Simulation summary

crystal, symmetry, case, functional, remark, result
K2MgCdAs2, P-4m2, -, DFT-r2SCAN, -, lowest optical phonon at the zone centre (negative if imaginary) 85.94 cm⁻¹; mean lattice thermal conductivity at 300 K 2.399 W/(m K); lattice thermal conductivity across the c axis at 300 K 3.038 W/(m K); lattice thermal conductivity along the c axis at 300 K 1.120 W/(m K); mean lattice thermal conductivity at 300 K with a single isotope of each element 2.422 W/(m K)
Ag3TaS3Se, R3m, -, PET-OMat-S (machine-learned potential), -, volume 29.1 Å³ per atom
Ta2Ge3, I4/mmm, -, DFT-HSE06, -, formation energy -0.10 eV per atom
Sr4CdO5, I4/mmm, -, DFT-PBEsol, -, computed band gap 1.86 eV
Cu2GaBS4, I-4, -, DFT-r2SCAN, -, volume 16.3 Å³ per atom
Na2LiSe3, Cm, -, r2SCAN+D3(BJ)-ATM, -, hole mass (harmonic mean over directions) 1.171 m_e
Ti2TaAl3, Cmmm, -, DFT-HSE06, without LO-TO splitting, highest zone-center phonon frequency 326 cm⁻¹
TiW2NbSi4, Pmm2, -, DFT (LDA), -, density of states within about 0.2 eV of the Fermi level 0.490 states/eV per atom
Li2YSbTe3Se, Pm, -, DFT-r2SCAN, doubtful, mean electron effective mass 0.40 electron masses
cadmium orthosilicate, I4/mmm, -, DFT-PBEsol, -, formation energy -1.66 eV per atom
W3Mo3Al2, R32, -, DFT-PBEsol, -, elastic constant C33 410.5 GPa; elastic constant C44 158.4 GPa; Poisson's ratio (Hill average) 0.268; longitudinal speed of sound in a polycrystal 5.971 km/s; transverse speed of sound in a polycrystal 3.363 km/s; elastic Debye temperature 451.4 K
W2IrRh, I4/mmm, -, MACE-MPA-0 (machine-learned potential), -, bulk modulus 340 GPa
TaAgAl, Imma, -, DFT-PBEsol, without LO-TO splitting, highest zone-center phonon frequency 478 cm⁻¹
Ti5SiMo2Ru4, I4/mmm, -, DFT-r2SCAN, -, density of states within about 0.4 eV of the Fermi level 0.628 states/eV per atom; highest zone-centre vibration of the computed cell 378.5 cm⁻¹; energy of mixing from Ti3MoRu2 and Si3MoRu2 in the P4/mmm structure -41.33 meV/atom
tetrapalladium sulfide, P-421c, "ε_[100] = +3.6%, uniaxial", PBEsol+DMFT, -, largest lasting moment of a d shell in the paramagnet 0.033 μB; largest instantaneous moment of a d shell 0.716 μB; mass enhancement of the quasiparticles 1.095
Ta3WV4Ge4, I4mm, -, DFT-r2SCAN, -, density of states within about 0.4 eV of the Fermi level 0.587 states/eV per atom; highest zone-centre vibration of the computed cell 328.9 cm⁻¹